First-principles data

We ran DFT-LDA on a (010) slab of TiTa₂Mo (space group Immm) (d_slab = 6.9 Å) and found that its near-Fermi-level density of states (DOS, window half-width ≈ 0.2 eV) is 1.325 states/eV per atom. When the (110) surface of PtHg (space group P4/mmm) (16.8 Å film) is calculated with HSE06 hybrid DFT (remark: doubtful), the near-Fermi-level density of states (DOS, window half-width ≈ 0.2 eV) is 0.240 states/eV per atom. We ran HISS on a (010) film of YPt2In (about 9 Å thick (on the ordered crystal's own axes), with Ga for the outermost In) and found that its near-Fermi-level density of states (DOS, window half-width ≈ 0.2 eV) is 0.352 states/eV per atom. We ran DFT-LDA on a (100) slab of WRh (space group Pmma) (d_slab = 6.6 Å) and found that its near-Fermi-level density of states (DOS, window half-width ≈ 0.2 eV) is 0.983 states/eV per atom.